DFT results

Within r²SCAN, TaRhNiTe2 (space group Pnma, no. 62) is found to have a bulk elastic modulus of 37 GPa.
Tl2Ta5Te2 (space group I4/mmm, no. 139) was studied in GGA-PBEsol, where its bulk elastic modulus equals 58 GPa.
Within r²SCAN, LiAc2NbO6 (space group P21/c) is found to have a bulk elastic modulus of 92 GPa.
Within r²SCAN, Be7Zn7CuTlS16 (space group R3m, no. 160) is found to have a bulk elastic modulus of 82 GPa.
Rb2BaAu4 (space group I-42d) was studied in r²SCAN, where its bulk elastic modulus equals 17 GPa.
Within r²SCAN+rVV10, HfMgAc2Te6 (space group P2_1/c, no. 14) is found to have a bulk elastic modulus of 48 GPa.
Ta3Co2NiTe6 (space group P31m, no. 157) was studied in r²SCAN+rVV10, where its bulk elastic modulus equals 47 GPa.
Within r²SCAN, Ga3NiYNa (space group I-4m2, no. 119) is found to have a bulk elastic modulus of 52 GPa.
Ta2CSe (space group P-3m1, no. 164) was studied in r²SCAN, where its bulk elastic modulus equals 70 GPa.
VAg2LiO4 (space group I-42m, no. 121) was studied in r²SCAN, where its bulk elastic modulus equals 76 GPa.
Within r²SCAN, Li6InN3 (space group P-1) is found to have a bulk elastic modulus of 80 GPa.
Ti3CoO7 (space group P-1, no. 2) was studied in r²SCAN, where its bulk elastic modulus equals 187 GPa.
N2S4O2 (space group P-1, no. 2) was studied in r²SCAN+rVV10, where its bulk elastic modulus equals 12 GPa.
Within r²SCAN+U, Ta8IrCr7O32 (space group P-1, no. 2) is found to have a bulk elastic modulus of 184 GPa.
Within r²SCAN, TiMn2N3 (space group P-3m1, no. 164) is found to have a bulk elastic modulus of 193 GPa.
NaAgAu2Ti2O6 (space group C2) was studied in r²SCAN, where its bulk elastic modulus equals 132 GPa.